Q: What does SOGGA give for monoclinic Zn3CdSeS2Te in Cm?
A: The effective mass of electrons is 0.11 mₑ.